{"compound": "ReP₂", "space_group": "C2/m, No. 12", "method": "DFT (r2SCAN)", "enthalpy of formation [eV per atom]": -0.25}
{"compound": "GaPtRh₃Mg₄", "space_group": "Amm2, No. 38", "method": "DFT (r2SCAN)", "enthalpy of formation [eV per atom]": -0.66}
{"compound": "Li2Lu2Cu2P3", "space_group": "P-3m1", "method": "DFT (r2SCAN)", "cell volume per atom [Å^3/atom]": 15.8}
{"compound": "F–Si(O)(O)–O–Si(NH)–H dimers at +1% strain", "method": "VASP (PBE, half hole)", "O(1s) core-electron binding energy shift [eV]": -0.22, "right-atom Si 2p core level shift [eV]": 1.29}